Computed values

Formula	Space group	Method	low-frequency dielectric constant	measured
YbOCl	R-3m, #166	r2SCAN+rVV10 and HSE06	7.2	-
BaSnTeO6	P-31c, #163	r2SCAN meta-GGA	9.4	-
FeIn2AlO6	R3, #146	r2SCAN+U and HSE06	14.8	-
YAgW2O8	C2/m, #12	r2SCAN meta-GGA	15.5	-
K3ScSi2O7	P63/mmc, #194	r2SCAN meta-GGA	8.5	-
MgIn2HfO6	R3, #146	r2SCAN meta-GGA	13.6	-
ZnCN2	I-42d	r2SCAN meta-GGA	6.7	-
Zn2WO4	C2/c, #15	r2SCAN+U	19.6	-
K2Pd(CN)4	P21/c, #14	r2SCAN meta-GGA	4.5	-
ZnPt(CN)4	P42/mcm, #132	r2SCAN meta-GGA	3.4	-
ZrSnS3	Pnma, #62	r2SCAN and r2SCAN+rVV10	22.7	-
Ca8N4S	F-43m, #216	r2SCAN meta-GGA	15.2	-
Ba2Sr3CaS6	C2/m, #12	r2SCAN and r2SCAN+rVV10	12.1	-
K2Pt	Fm-3m	r2SCAN meta-GGA	7.7	-
LuY3O6	C2, #5	r2SCAN meta-GGA	12.8	-
NiGeTeO6	P-31c	r2SCAN+U and HSE06	9.6	-
cubic Mg2Sn	-	r2SCAN meta-GGA	22.1	static permittivity 23.75
Y5AgS8	I-4, #82	r2SCAN meta-GGA	24.0	-
Tl3NbS4	I-43m, #217	r2SCAN and r2SCAN+rVV10	17.7	-
Ba2ScGaTe5	Cmc21, #36	r2SCAN and r2SCAN+rVV10	15.1	-
Mg4SnSi	R-3m	r2SCAN meta-GGA	21.3	-
CaScO(AsO4)	C2/c, #15	r2SCAN meta-GGA	15.1	-
BiZrSbO6	P-31c, #163	r2SCAN meta-GGA	40.7	-
AgPS2	C2/c, #15	r2SCAN meta-GGA	9.4	-